- LaHO (P4/nmm): r2SCAN meta-GGA vibrational Helmholtz free energy at 50 K 83 meV/atom, vibrational Helmholtz free energy at 100 K 81 meV/atom, vibrational Helmholtz free energy at 200 K 71 meV/atom, vibrational Helmholtz free energy at 298 K 55 meV/atom, vibrational Helmholtz free energy at 600 K -28 meV/atom, vibrational Helmholtz free energy at 1000 K -190 meV/atom
- rhombohedral Ti4C3N (R-3m, #166): r2SCAN meta-GGA wavenumber shift per unit pressure of the highest-lying mode 3.1 cm-1/GPa, Grüneisen parameter of the highest-frequency mode 1.12, lowest Grüneisen parameter among modes from 50 cm-1 upward 1.12, bulk modulus 271 GPa